HSE06 hybrid DFT predicts that Mg on B's site next to interstitial H in h-BN (P63/mmc) (at the measured lattice, charge +1, spin 1/2, about C1 symmetry, nucleus: B with 3 N at 1.44 Å, 1.44 Å from the atom with the most spin) (remark: in a test radical the isotropic part was over 25% off the all-electron value) has a ¹¹B isotropic HFCC of -18.0 MHz and an A_dip(¹¹B) (A∥ = A_iso + 2A_dip) of 3.30 MHz.